Simulation summary

compound & case & functional & remark & (+/-) defect level below the bottom of the conduction band [eV] \\
\hline
F on O's site in amorphous InGaZnO4 (cooled at 270 K/ps) & at an O site originally bonded to Ga at 1.88 Å, In at 2.08 Å, Zn at 2.28 Å, In at 2.36 Å & hybrid DFT (HSE06) & a learned potential made the glass; not checked against measurements; one site in one model; includes a lasting rearrangement of the glass & -0.47 \\